Formula	Symmetry	Method	Wavenumber of the lowest-lying optical phonon at the Brillouin zone centre (negative if imaginary) [cm⁻¹]
SrMgGe	No. 216	LDA	176.1